## 3C-CSi, Ta_Si center, q = +1, n_def = 1 × 10²⁰ cm⁻³, no scattering by free carriers
HSE06 (partly with r²SCAN force constants) + T-matrix and Boltzmann transport results
remark: the same calculation in r2SCAN missed its lab check on dopants that give free carriers; the defect's scattering is probably a little low; from a small supercell, whose images affect the defect strongly
mode-averaged phonon-defect scattering rate at ν = 2 THz: 3.7 ns⁻¹
mode-averaged phonon-defect scattering rate at ν = 3 THz: 62 ns⁻¹
mode-averaged phonon-defect scattering rate at ν = 4 THz: 890 ns⁻¹
mode-averaged phonon-defect scattering rate at ν = 6 THz: 120 ns⁻¹
mode-averaged phonon-defect scattering rate at ν = 8 THz: 87 ns⁻¹
mode-averaged phonon-defect scattering rate at ν = 12 THz: 72 ns⁻¹